{"formula": "Ni(CH3CH(CH3)NCHCHNC(CH3)CH3) adsorbed on Ni/Si-terminated NiSi(010) (axes b < a < c)", "xc": "rev-vdW-DF2", "nearest-neighbour Ni_ads–Si_surf distance [angstrom]": 2.20, "shortest bond between an Ni atom of the adsorbate and an Ni atom of the surface [angstrom]": 2.41, "nearest-neighbour C_ads–Si_surf distance [angstrom]": 1.98, "nearest-neighbour N_ads–Si_surf distance [angstrom]": 1.82, "nearest-neighbour C_ads–Ni_surf distance [angstrom]": 2.20, "longest C-C bond length in the adsorbate [angstrom]": 1.54}